{"compound": "KTlSe3", "space_group": "Cmc21", "method": "r2SCAN+rVV10", "hole mass (along c) [m_e]": 0.67, "hole mass (along a) [m_e]": 0.78, "hole mass (along b) [m_e]": 1.0}
{"compound": "BaGa2UBr8", "space_group": "P2/m", "method": "r2SCAN+U", "hole mass (at 12° from [10−1]) [m_e]": 1.2, "hole mass (at 11° from [101]) [m_e]": 3.3, "hole mass (along b) [m_e]": 6.8}
{"compound": "NaTlSnBr6", "space_group": "P-31c", "method": "r2SCAN+rVV10", "hole mass (in the ab plane) [m_e]": 1.8, "hole mass (along c) [m_e]": 0.74}
{"compound": "RbCuCrCl6", "space_group": "C2", "method": "r2SCAN+U+rVV10", "hole mass (at 2° from a) [m_e]": 20}
{"compound": "Rb2CdZnCl6", "space_group": "R-3", "method": "r2SCAN+rVV10", "hole mass (in the ab plane) [m_e]": 1.1, "hole mass (along c) [m_e]": 0.84}
{"compound": "SrCaH4", "space_group": "Pnma", "method": "r²SCAN", "hole mass (along b) [m_e]": 1.3, "hole mass (along c) [m_e]": 1.7, "hole mass (along a) [m_e]": 3.3}
{"compound": "BaSrSnSe4", "space_group": "Ama2", "method": "r2SCAN+rVV10", "hole mass (along b) [m_e]": 1.1, "hole mass (along c) [m_e]": 1.4, "hole mass (along a) [m_e]": 1.5}
{"compound": "C16H18CdN12O2S2", "space_group": "P-1", "method": "r2SCAN+rVV10", "hole mass (at 7° from [1−1−1]) [m_e]": 15, "hole mass (at 21° from [111]) [m_e]": 30}